| Compound | Space group | Case | Method | Calculated energy band gap [eV] |
|---|---|---|---|---|
| RuPdSi2 | P2_1 | (001) slab, slab thickness = 14.2 Å | HSE06 | 0.0 |
| BaLiTeF | P4/nmm | (100) slab, slab thickness = 4.5 Å | PBE0@PBE | 3.6 |